Calculations on vacancy-compensated Lu-doped Pca2₁ Hf₀.₅Zr₀.₅O₂, Lu on 6.25% of cation sites and vacancies on 1.56% of O sites (film orientation (001), biaxial strain -2%, one Hf₁₅Zr₁₅Lu₂O₆₃ SQS, switching path: uniform, polar ↔ spacer layer swap) with r2SCAN+rVV10 (remark: this method missed its lab check; real films switch at far lower fields) yield an intrinsic coercive field from the path's steepest slope (forward) of 10.8 MV/cm and an intrinsic coercive field from the path's steepest slope (backward) of 9.7 MV/cm.
With LDA, we obtain for polar Pca2₁ ZrO₂ with cation-site fractions of 3.12% Ge and 3.12% Ti (zero external stress, one special quasi-random Zr₃₀GeTiO₆₄ cell, domain-wall-free switching with interchange of the spacer and polar layers) (remark: the same calculation in r2SCAN+rVV10 missed its lab check; real films switch at far lower fields) an intrinsic coercive field from the path's steepest slope (forward) of 7.6 MV/cm and an intrinsic coercive field from the path's steepest slope (backward) of 8.4 MV/cm.
Calculations on vacancy-compensated Ga-doped Pca2₁ ZrO₂, Ga on 6.25% of cation sites and vacancies on 1.56% of O sites (Zr₃₀Ga₂O₆₃ SQS (one configuration), (111) film strained biaxially by 0%, collective polarization reversal, anions crossing the cation planes, Pbcm-mediated) with LDA (remark: the same calculation in r2SCAN+rVV10 missed its lab check; real films switch at far lower fields) yield an intrinsic coercive field from the path's steepest slope (forward) of 15.3 MV/cm and an intrinsic coercive field from the path's steepest slope (backward) of 14.7 MV/cm.
Calculations on polar Pca2₁ Hf₀.₅Zr₀.₅O₂ with cation-site fractions of 3.12% Mg and 3.12% W (no applied stress, one quasirandom Hf₁₅Zr₁₅MgWO₆₄ supercell, single-domain homogeneous reversal by way of the T phase (P4_2/nmc)) with LDA (remark: the same calculation in r2SCAN+rVV10 missed its lab check; the tetragonal structure is no minimum here, so the path may pass by others; real films switch at far lower fields) yield an intrinsic coercive field from the path's steepest slope (forward) of 13.0 MV/cm and an intrinsic coercive field from the path's steepest slope (backward) of 12.8 MV/cm.
Calculations on w-AlN with 6.25% Si and 2.08% compensating vacancies on the cation sublattice ((0001) thin film, in-plane biaxial strain -2%, one Al₄₄Si₃N₄₈ quasirandom supercell, homogeneous ferroelectric switching along the path through the planar h-BN-like configuration) with LDA (remark: the same calculation in r2SCAN+rVV10 missed its lab check; real films switch at far lower fields) yield an intrinsic coercive field from the path's steepest slope (forward) of 42.9 MV/cm and an intrinsic coercive field from the path's steepest slope (backward) of 43.2 MV/cm.
Calculations on vacancy-compensated Ca-doped Pca2₁ HfO₂, Ca on 6.25% of cation sites and vacancies on 3.12% of O sites (film orientation (001), biaxial strain -2%, one Hf₃₀Ca₂O₆₂ SQS, switching path: uniform, polar ↔ spacer layer swap) with GGA-PBEsol (remark: the same calculation in r2SCAN+rVV10 missed its lab check; real films switch at far lower fields) yield an intrinsic coercive field from the path's steepest slope (forward) of 11.5 MV/cm and an intrinsic coercive field from the path's steepest slope (backward) of 5.2 MV/cm.
With r²SCAN, we obtain for Hf₀.₅Zr₀.₅O₂:(Sc,Cl) in the polar Pca2₁ phase, 6.25% cation-site Sc and 3.12% anion-site Cl (no applied stress, one quasirandom Hf₁₅Zr₁₅Sc₂O₆₂Cl₂ supercell, single-domain homogeneous reversal by way of the T phase (P4_2/nmc)) (remark: the same calculation in r2SCAN+rVV10 missed its lab check; the tetragonal structure is distorted; real films switch at far lower fields) an intrinsic coercive field from the path's steepest slope (forward) of 16.4 MV/cm and an intrinsic coercive field from the path's steepest slope (backward) of 12.7 MV/cm.
Calculations on polar Pca2₁ Hf₀.₅Zr₀.₅O₂ with cation-site fractions of 6.25% Mg and 12.5% Ta (zero external stress, one special quasi-random Hf₁₃Zr₁₃Ta₄Mg₂O₆₄ cell, domain-wall-free switching with interchange of the spacer and polar layers) with r2SCAN+rVV10 (remark: this method missed its lab check; another path to the same state is lower; real films switch at far lower fields) yield an intrinsic coercive field from the path's steepest slope (forward) of 11.8 MV/cm and an intrinsic coercive field from the path's steepest slope (backward) of 11.1 MV/cm.